{"formula": "ZrSn₃Se₈", "sg": "P2/m", "case": "with the lattice vectors of VSn₃Se₈", "xc": "rVV10", "lowest zone-center optical phonon frequency (negative if imaginary) [cm^-1]": 28.62}
{"formula": "InGa₅P₅Sb", "sg": "P3m1", "case": "with the lattice vectors of InGa₅As₅Sb", "xc": "PBEsol", "lowest zone-center optical phonon frequency (negative if imaginary) [cm^-1]": 37.28}
{"formula": "WP₂", "sg": "Cmc2₁", "case": "+2% biaxial strain parallel to (001), zero out-of-plane strain", "xc": "PBEsol", "lowest zone-center optical phonon frequency (negative if imaginary) [cm^-1]": 153.7}
{"formula": "CaSc₂TiO₆", "sg": "R3̄", "xc": "r2SCAN", "lowest zone-center optical phonon frequency (negative if imaginary) [cm^-1]": 159.7, "ε∞ (isotropic average)": 4.000, "polarization-averaged long-wavelength refractive index": 2.000, "birefringence Δn (ne − no)": -0.344}
{"formula": "Pt₃Cu₅", "sg": "R3̄m", "xc": "EAM (force field)", "lowest zone-center optical phonon frequency (negative if imaginary) [cm^-1]": 69.95}
{"formula": "SnSe₂", "sg": "R3̄m", "case": "at p = 3 GPa", "xc": "vdW-DF3-opt1", "lowest zone-center optical phonon frequency (negative if imaginary) [cm^-1]": 105.0}
{"formula": "ScNiAs", "sg": "F4̄3m", "xc": "AM05", "lowest zone-center optical phonon frequency (negative if imaginary) [cm^-1]": 223.2}
{"formula": "Zn₆S₅Te", "sg": "Cm", "case": "uniaxial [010] strain of +2%", "xc": "r2SCAN", "lowest zone-center optical phonon frequency (negative if imaginary) [cm^-1]": 50.10}
{"formula": "HgZnSe₂", "sg": "P4̄m2", "case": "at p = 3 GPa", "xc": "PBEsol", "lowest zone-center optical phonon frequency (negative if imaginary) [cm^-1]": 27.86, "directionally averaged lattice thermal conductivity κL at 300 K [W/m·K]": 1.656, "lattice thermal conductivity perpendicular to the c axis at 300 K [W/m·K]": 1.890, "lattice thermal conductivity κL along c at 300 K [W/m·K]": 1.189, "average lattice thermal conductivity of the isotopically pure crystal at 300 K [W/m·K]": 1.669}
{"formula": "In₂Al₃N₅", "sg": "R3m", "case": "+2% biaxial strain parallel to (0001), zero out-of-plane strain", "xc": "r2SCAN", "lowest zone-center optical phonon frequency (negative if imaginary) [cm^-1]": 65.65, "ε∞ (isotropic average)": 5.515, "polarization-averaged long-wavelength refractive index": 2.348}
{"formula": "SrCaSc2As2O2", "sg": "Pm", "xc": "MACE-MPA-0 (machine-learned potential)", "lowest zone-center optical phonon frequency (negative if imaginary) [cm^-1]": 51.35}
{"formula": "Mo₃Ni", "sg": "Pm3̄n", "xc": "LDA", "lowest zone-center optical phonon frequency (negative if imaginary) [cm^-1]": 110.2}
{"formula": "Mg₂CdZn₂S₅", "sg": "I4̄m2", "xc": "LDA", "lowest zone-center optical phonon frequency (negative if imaginary) [cm^-1]": 41.37}
{"formula": "MgVRu2", "sg": "P4/mmm", "xc": "PBEsol", "lowest zone-center optical phonon frequency (negative if imaginary) [cm^-1]": 62.47, "basal-plane ρe-ph at 300 K [uOhm cm]": 14.63, "300 K lattice-scattering resistivity along c [uOhm cm]": 41.75, "electron-phonon coupling strength λ": 0.522, "electronic MFP λe (T = 300 K) [nm]": 6.537}
{"formula": "Mg4CdZnO6", "sg": "P-3m1", "xc": "SevenNet-0+D3(BJ) (machine-learned potential)", "lowest zone-center optical phonon frequency (negative if imaginary) [cm^-1]": 72.61}
{"formula": "YRhSe", "sg": "F4̄3m", "xc": "PBEsol", "lowest zone-center optical phonon frequency (negative if imaginary) [cm^-1]": 130.5}